Calculated properties

Sn4Cu2Ag (R-3m), (10-11)-oriented surface, film thickness 3.7 Å | PBEsol | calculated band gap 0.00 eV
SnGa2AuSr (Imm2) | LDA (remark: doubtful: it includes the strain energy of another functional's geometry) | energy of formation -0.55 eV per atom
ordered Sc0.5Al0.5N (P3m1), indium substitutional on aluminum (site 1 of 2), 1-in-8 replacement | B3PW91 | calculated widest gap near the Fermi level 4.679 eV | calculated gap between filled and empty levels 4.679 eV
PbCs2Cl2At2 (I4/mmm) | PBEsol | energy of formation -1.44 eV per atom
Ga2BAs3 (I-4m2), (100)-oriented surface, film thickness 5.6 Å | PBEsol (remark: doubtful) | work function 4.96 eV
VSb3Rh12 (Im-3m) | PBEsol+DMFT | largest lasting moment of a d shell in the paramagnet 0.043 μB | largest instantaneous moment of a d shell 1.822 μB | mass enhancement of the quasiparticles 1.161
Y2HfN3 (I4/mmm), neutral Hf-on-Y antisite, 30-atom cell, from the pure elements | MS-PBEl (remark: doubtful: it includes the strain energy of another functional's geometry) | defect formation energy 0.04 eV
NiCu5 (P-3m1) | r²SCAN+rVV10 | net moment 0.06 μB per atom
RhZrGe (Pnma), (010)-oriented surface, film thickness 4.0 Å | r²SCAN | work function 4.47 eV
CoZrGe (Pnma), (001)-oriented surface, film thickness 10.7 Å | LDA (remark: doubtful: it includes the strain energy of another functional's geometry) | surface energy 2.71 J/m²
SrZnO2 (P3121) | rigid-ion Morse (force field) | lowest optical phonon at the zone centre (negative if imaginary) 50.94 cm⁻¹
GeSiC (P-3m1), neutral silicon-on-carbon antisite, 24 atoms per supercell | r²SCAN | largest shift of a host atom 0.286 Å